DFT results

formula, case, theory, result
"protolysis of CpRh(CO)2 by PH3 in the gas phase, giving Rh(PH2)(CO)2 and cyclopentadiene", -, ωB97X-D3(BJ), Rh-C distance (reacting bond in the first reactant) 2.23 Å; Rh-C Mayer bond order (reacting bond in the first reactant) 1.68; Hirshfeld charge on the Rh in the first reactant 0.21 e; H-P distance (reacting bond in the second reactant) 1.42 Å; H-P Mayer bond order (reacting bond in the second reactant) 0.98
intermediate of the gas-phase silylation Rh(EtCp)(cod) + SiH4 → Rh(SiH3)(cod) + EtCpH, "singlet, whose only reacting bonds are the old Rh-C and the new Rh-Si; EtCpH: 1-ethylcyclopentadiene, cod: 1,5-cyclooctadiene", ωB97X-D3(BJ), Rh-C distance (bond that the reaction breaks) 2.19 Å; Rh-C Mayer bond order (bond that the reaction breaks) 1.80; H-Si distance (bond that the reaction breaks) 2.14 Å; H-Si Mayer bond order (bond that the reaction breaks) 0.20; Rh-Si distance (bond that the reaction forms) 2.29 Å; Rh-Si Mayer bond order (bond that the reaction forms) 0.85
intermediate of the gas-phase ligand exchange Rh(EtCp)(chd) + AlCl3 → Rh(chd)Cl + Al(EtCp)Cl2, "singlet, with both the old and the new bonds; chd: 1,3-cyclohexadiene", ωB97X-D3(BJ), Rh-C distance (bond that the reaction breaks) 2.40 Å; Rh-C Mayer bond order (bond that the reaction breaks) 0.68; Al-Cl distance (bond that the reaction breaks) 2.18 Å; Al-Cl Mayer bond order (bond that the reaction breaks) 0.81; Rh-Cl distance (bond that the reaction forms) 2.52 Å; Rh-Cl Mayer bond order (bond that the reaction forms) 0.41
product complex of the vapor-phase ligand redistribution Rh(CH2CHCH2)(CO)2 + SiCl(CH3)3 → RhCl(CO)2 + Si(CH2CHCH2)(CH3)3, total electron spin 0, ωB97X-D3(BJ), Rh-C distance (bond that the reaction breaks) 2.27 Å; Rh-C Mayer bond order (bond that the reaction breaks) 0.83; Si-Cl distance (bond that the reaction breaks) 4.76 Å; Si-Cl Mayer bond order (bond that the reaction breaks) 0.00; Rh-Cl distance (bond that the reaction forms) 2.32 Å; Rh-Cl Mayer bond order (bond that the reaction forms) 0.76
an intermediate of the gas-phase protolysis Rh(CH2CHCH2)(CO)2 + PH3 → Rh(PH2)(CO)2 + CH3CHCH2, "singlet, whose only reacting bonds are the old Rh-C and the new Rh-P", ωB97X-D3(BJ), Rh-C distance (bond that the reaction breaks) 2.17 Å; Rh-C Mayer bond order (bond that the reaction breaks) 1.55; H-P distance (bond that the reaction breaks) 2.60 Å; H-P Mayer bond order (bond that the reaction breaks) 0.07; Rh-P distance (bond that the reaction forms) 2.38 Å; Rh-P Mayer bond order (bond that the reaction forms) 0.90